Calculated properties

Calculations on LaTa4B4C [Pmmn] with PBE yield a net magnetic moment μ of 0.00 Bohr magnetons per atom.